Calculated properties

compound, system, method, remark, harmonic frequency ω [cm^-1]
OH-terminated α-cristobalite SiO2(101) with 4.9 single Si-OH groups per nm², "band of the free O-H stretch of hydrogen-bonded OH2 bonded to Mg (one mode per cell) at the reacting site before the step Mg-O-H* + HfCl4 → Mg-O-HfCl3* + HCl (earlier: MgCp2 binds at O-H and loses Cp as CpH, then H2O replaces the grafted group's Cp with OH, releasing CpH), cell area 1.6 nm²", rev-vdW-DF2, "such values missed their lab check in r2SCAN+rVV10; other bonds also changed, which the equation doesn't show", 3709